DFT results

Y2Ge2O7 [P4_12_12], (001) surface, slab: large | the study of adsorption in HSE06 (starting from r2SCAN's structures) | adsorption energy of O by HSE06 3.66 eV | adsorption energy of H2O by HSE06 -1.24 eV | adsorption energy of O less that of H2O by HSE06 4.90 eV
In3AlP4 [P-43m], (100) surface | the study of adsorption in HSE06 (starting from r2SCAN's structures) | adsorption energy of O by HSE06 0.24 eV | adsorption energy of S by HSE06 0.22 eV | adsorption energy of O less that of S by HSE06 0.02 eV
AuTlSe [Cmcm], (110) surface | the study of adsorption in HSE06 (starting from r2SCAN's structures) | adsorption energy of O by HSE06 2.20 eV | adsorption energy of S by HSE06 0.87 eV | adsorption energy of O less that of S by HSE06 1.33 eV
Al2In4S9 [Cmc2_1], (010) surface | the study of adsorption in HSE06 (starting from r2SCAN+rVV10's structures) | adsorption energy of O by HSE06 1.77 eV | adsorption energy of OH by HSE06 1.80 eV | adsorption energy of O less that of OH by HSE06 -0.03 eV